Zr2N2Te (Immm), +2% biaxial strain in the (001) plane by r2SCAN => strong-absorption onset (α = 10 μm⁻¹) 2.536 eV, reflectivity at 589 nm 32.26 %, RI at 589 nm 3.626, k (589 nm) 0.107, RI at 193 nm 2.164, k (193 nm) 1.490
InGeP (P3m1) by OFR2 => strong-absorption onset (α = 10 μm⁻¹) 1.696 eV, reflectivity at 589 nm 41.24 %, RI at 589 nm 4.036, k (589 nm) 1.454, RI at 193 nm 1.012, k (193 nm) 2.478
N (elemental nitrogen) (P63/mmc), at 0.5 GPa by DD-PBE0 => strong-absorption onset (α = 10 μm⁻¹) 14.63 eV, reflectivity at 589 nm 1.710 %, RI at 589 nm 1.301, k (589 nm) 0.000, RI at 193 nm 1.328, k (193 nm) 0.000 [measured: N2 (solid) at ambient pressure: refractive index 1.22 (4 K)]
CH6N3O4Re (P-1) by r²SCAN+D3(BJ) => strong-absorption onset (α = 10 μm⁻¹) 4.608 eV, reflectivity at 589 nm 10.02 %, RI at 589 nm 1.926, k (589 nm) 0.000, RI at 193 nm 2.115, k (193 nm) 0.525
BeK2F4 (I-42m) by PBEsol => strong-absorption onset (α = 10 μm⁻¹) 7.789 eV, reflectivity at 589 nm 2.447 %, RI at 589 nm 1.371, k (589 nm) 0.000, RI at 193 nm 1.488, k (193 nm) 0.000
KBiZr2O6 (R3) by HSE06 => strong-absorption onset (α = 10 μm⁻¹) 5.244 eV, reflectivity at 589 nm 12.28 %, RI at 589 nm 2.079, k (589 nm) 0.000, RI at 193 nm 2.788, k (193 nm) 1.013
BeCaO2 (I-42d), +1.5% biaxial strain in the (001) plane, other dimensions held by DD-PBE0 => strong-absorption onset (α = 10 μm⁻¹) 8.055 eV, reflectivity at 589 nm 7.466 %, RI at 589 nm 1.752, k (589 nm) 0.000, RI at 193 nm 1.977, k (193 nm) 0.000
Mg2CdO3 (P2/m) by B1WC => strong-absorption onset (α = 10 μm⁻¹) 4.370 eV, reflectivity at 589 nm 9.446 %, RI at 589 nm 1.887, k (589 nm) 0.000, RI at 193 nm 2.109, k (193 nm) 0.492
HgN4H8Cl2 (C2/m) by PBEsol => strong-absorption onset (α = 10 μm⁻¹) 4.234 eV, reflectivity at 589 nm 11.22 %, RI at 589 nm 2.008, k (589 nm) 0.000, RI at 193 nm 1.590, k (193 nm) 0.668
Sc2VAsO8 (Amm2), +1.5% biaxial strain in the (001) plane by r2SCAN => strong-absorption onset (α = 10 μm⁻¹) 4.074 eV, reflectivity at 589 nm 12.62 %, RI at 589 nm 2.102, k (589 nm) 0.000, RI at 193 nm 2.122, k (193 nm) 1.040
In2PbZrO6 (R3), on the lattice of Sc2PbZrO6 by r²SCAN0 => strong-absorption onset (α = 10 μm⁻¹) 5.240 eV, reflectivity at 589 nm 12.35 %, RI at 589 nm 2.084, k (589 nm) 0.000, RI at 193 nm 2.521, k (193 nm) 0.563
Sr2LaTaO6 (R-3) by TASK => strong-absorption onset (α = 10 μm⁻¹) 5.736 eV, reflectivity at 589 nm 10.01 %, RI at 589 nm 1.926, k (589 nm) 0.000, RI at 193 nm 2.647, k (193 nm) 0.964
KRbCu2C4 (P4/mmm) by PBEsol => strong-absorption onset (α = 10 μm⁻¹) 2.062 eV, reflectivity at 589 nm 23.29 %, RI at 589 nm 2.728, k (589 nm) 0.572, RI at 193 nm 1.643, k (193 nm) 0.476
ZnBi2O6 (Pnnm), on the lattice of NiBi2O6 by HSE06 => strong-absorption onset (α = 10 μm⁻¹) 1.304 eV, reflectivity at 589 nm 27.57 %, RI at 589 nm 2.795, k (589 nm) 1.016, RI at 193 nm 1.642, k (193 nm) 0.755
Ba2BiSbO6 (Cm) by TASK => strong-absorption onset (α = 10 μm⁻¹) 2.381 eV, reflectivity at 589 nm 15.93 %, RI at 589 nm 2.288, RI at 193 nm 1.969, k (193 nm) 0.649
ordered CdS0.8Se0.2 (I4/m), -1% uniaxial strain along [001] by TM => strong-absorption onset (α = 10 μm⁻¹) 2.656 eV, reflectivity at 589 nm 30.67 %, RI at 589 nm 3.476, k (589 nm) 0.145, RI at 193 nm 1.574, k (193 nm) 1.889
Sn3PbO8 (Pm), -1% biaxial strain in the (001) plane by PBEsol => strong-absorption onset (α = 10 μm⁻¹) 2.463 eV, reflectivity at 589 nm 19.42 %, RI at 589 nm 2.525, k (589 nm) 0.328, RI at 193 nm 2.225, k (193 nm) 0.536
ordered Ti0.5Zr0.5O2 (C2/m), +3% uniaxial strain along [001] by RS-DDH (remark: doubtful: the result may have an error that comes from the set-up or the analysis) => strong-absorption onset (α = 10 μm⁻¹) 5.300 eV
Cd2PbSe2Te (P3m1), on the lattice of Cd2HgSe2Te by r2SCAN => strong-absorption onset (α = 10 μm⁻¹) 2.070 eV, reflectivity at 589 nm 29.07 %, RI at 589 nm 3.255, k (589 nm) 0.502, RI at 193 nm 1.451, k (193 nm) 1.688
CsRbO8BrCl (R3m) by MN12-SX => strong-absorption onset (α = 10 μm⁻¹) 7.698 eV, reflectivity at 589 nm 4.762 %, RI at 589 nm 1.558, k (589 nm) 0.000, RI at 193 nm 1.723, k (193 nm) 0.002
KNaCu2C4 (P4/mmm) by HSE06 => strong-absorption onset (α = 10 μm⁻¹) 3.132 eV, reflectivity at 589 nm 12.40 %, RI at 589 nm 2.087, k (589 nm) 0.000, RI at 193 nm 1.218, k (193 nm) 0.654
CFN (I4mm), at 2 GPa by rev-vdW-DF2 => strong-absorption onset (α = 10 μm⁻¹) 6.967 eV, reflectivity at 589 nm 5.860 %, RI at 589 nm 1.639, k (589 nm) 0.000, RI at 193 nm 2.141, k (193 nm) 0.074
Ca2Bi2O7 (C2/m) by r2SCAN => strong-absorption onset (α = 10 μm⁻¹) 2.213 eV, reflectivity at 589 nm 19.38 %, RI at 589 nm 2.517, k (589 nm) 0.345, RI at 193 nm 1.575, k (193 nm) 0.424
LaAlSe2 (Cm), at 6 GPa by GW (G0W0 from r²SCAN) => strong-absorption onset (α = 10 μm⁻¹) 2.062 eV, reflectivity at 589 nm 37.45 %, RI at 589 nm 4.075, k (589 nm) 0.548, RI at 193 nm 2.556, k (193 nm) 2.222
Sr2SnO4 (P42/ncm), +0.5% uniaxial strain along [001] by PBEsol => strong-absorption onset (α = 10 μm⁻¹) 4.036 eV, reflectivity at 589 nm 12.58 %, RI at 589 nm 2.099, k (589 nm) 0.000, RI at 193 nm 2.276, k (193 nm) 0.945
Y2Ga4ScAlN8 (Amm2) by HLE16 => strong-absorption onset (α = 10 μm⁻¹) 4.030 eV, reflectivity at 589 nm 17.82 %, RI at 589 nm 2.461, k (589 nm) 0.000, RI at 193 nm 2.401, k (193 nm) 1.889
CaCdMo2O8 (I-4), on the lattice of SrCaMo2O8 by PBEsol => strong-absorption onset (α = 10 μm⁻¹) 3.732 eV, reflectivity at 589 nm 17.57 %, RI at 589 nm 2.443, k (589 nm) 0.000, RI at 193 nm 2.543, k (193 nm) 1.127
CaBi2HfO6 (P-6m2) by mBEEF => strong-absorption onset (α = 10 μm⁻¹) 3.038 eV, reflectivity at 589 nm 19.02 %, RI at 589 nm 2.545, k (589 nm) 0.060, RI at 193 nm 1.893, k (193 nm) 1.453
zinc-blende Si0.5Sn0.5 by r2SCAN => strong-absorption onset (α = 10 μm⁻¹) 1.777 eV, reflectivity at 589 nm 47.07 %, RI at 589 nm 4.798, k (589 nm) 1.627, RI at 193 nm 0.720, k (193 nm) 2.354
K2FeFCl4 (P4/mmm) by r2SCAN (remark: not the ground state) => strong-absorption onset (α = 10 μm⁻¹) 2.171 eV, reflectivity at 589 nm 15.52 %, RI at 193 nm 1.719, k (193 nm) 0.152
RaPtCl6 (R-3m), +1.5% biaxial strain in the (0001) plane by r2SCAN => strong-absorption onset (α = 10 μm⁻¹) 2.630 eV, reflectivity at 589 nm 17.99 %, RI at 589 nm 2.472, k (589 nm) 0.045, RI at 193 nm 1.387, k (193 nm) 0.152
PbGe3Te4 (R3m), at 1 GPa by PBEsol => strong-absorption onset (α = 10 μm⁻¹) 0.910 eV, reflectivity at 589 nm 70.05 %, RI at 589 nm 4.347, k (589 nm) 5.428, RI at 193 nm 1.141, k (193 nm) 1.903